First-principles data

The 84 O atoms in amorphous InGaZnO_x (In/Ga/Zn molar ratio 1/1/4) (defect-free, quenched sample 1) was studied in LAK on r2SCAN geometries (remark: such values missed their lab check; a learned potential made the glass), where its all-site mean magnitude of C_Q (e²qQ/h) for ¹⁷O equals 2.93 MHz, its mean absolute ¹⁷O C_Q of the 26 OM3 sites (M = metal) equals 4.20 MHz and its mean absolute ¹⁷O C_Q of the 58 OM4 sites (M = metal) equals 2.36 MHz.